DFT results

Compound	Symmetry	Case	Functional	Remark	Result
vanadium monotelluride	Cmcm	-1.2% uniaxial strain along [100]	DFT (PBEsol)	doubtful: the result may have an error that comes from the set-up or the analysis	maximum atom-resolved spin moment 1.922 μB
Mg2SnS4	Cmc21	-	DFT (PBEsol)	-	heat of formation -1.0 eV atom⁻¹
murdochite-type Mg6MnO8	-	-	HSE06 hybrid DFT	-	maximum atom-resolved spin moment 2.978 μB
C7H5As	Pc	-	r2SCAN+D3(BJ)	-	average volume per atom 12 Å3/atom
Mn5Ga	Cmmm	-	DFT (PBEsol)	-	density of states within about 0.2 eV of the Fermi energy 0.990 states/eV per atom; spin polarization P close to the Fermi level 38.67 %; maximum atom-resolved spin moment 2.636 μB
YNi2Ga2	Fddd	-	DFT (PBEsol)	without LO-TO splitting	highest-frequency Γ mode without LO–TO splitting 305 cm⁻¹
Pt3AgCu4	Pmm2	-2% uniaxial strain along [010]	HSE06 hybrid DFT	-	calculated band gap 0.0 eV
CaSrZr2O6	I-42m	at 4 GPa	BEEF-vdW	-	average volume per atom 14 Å3/atom